tetragonal RuAl₂ (#139), As substituting for Ru, 1-in-9 replacement by AM05 (remark: doubtful: it includes the strain energy of another functional's geometry) → substitution energy 3.64 eV
tetragonal SrAcO₂I (#107), Te substituting for I, 1-in-5 replacement by HSE → calculated widest gap near the Fermi level 2.917 eV, calculated gap between filled and empty levels 0.960 eV, net spin moment of the cell 1 μB, largest spin moment on one atom 0.539 μB
monoclinic MgZn₃S₂Te₂ (#6) by r²SCAN → calculated band gap 1.23 eV
hexagonal Gd₂O₃(112̄0) surface, 3.7 Å thick layer by rigid-ion Morse (force field) → surface energy 1.10 J/m²
trigonal Cd₂HgSeTe₂ (#156), neutral Cd-site vacancy (next to 4 Se), 36-atom simulation cell by r²SCAN (remark: doubtful: the moment doesn't fit the electron count, so bands are partly filled on this k-mesh) → calculated widest gap near the Fermi level 0.495 eV, calculated gap between filled and empty levels 0.000 eV
Pt2NiAl3 (P-4m2), Fe substituting for Al (site 1 of 3), 1 in 12 by GGA-PBEsol → density of states within about 0.4 eV of the Fermi level 0.566 states/eV per atom, spin polarisation near the Fermi level -10.31 %, net spin moment of the cell 3.524 μB, largest spin moment on one atom 3.050 μB
Zr₄NbC₄, thin (001)-oriented layer, approximately 9 Å thick, indexed in the ordered unit cell, with B on the outermost C sites by r²SCAN → density of states within about 0.2 eV of the Fermi level 0.454 states/eV per atom
rhombohedral Cd₄ZnS₄Te (#160) by r²SCAN (remark: doubtful: the gap is so narrow that the bands may be crossed or inverted) → calculated smallest direct gap 0.130 eV
monoclinic La₂Pd₂Au₃(0 0 1) surface (#12), 13.4 Å thick layer by PET-OMAD-S (machine-learned potential) → surface energy 1.08 J/m²
rhombohedral Co₂NiAl₅ (#166) by EAM (force field) → bulk modulus 75 GPa
trigonal WMo₂SnS₈ (#156), neutral O interstitial, 36-atom simulation cell by rVV10 → largest shift of a host atom 0.370 Å
orthorhombic WRh₃(0 0 1) surface (#59), 14.2 Å thick layer by r²SCAN → mean distance to the nearest neighbour 2.649 Å, distance between the film's outermost nuclei 12.51 Å, shortest distance between two atoms 2.621 Å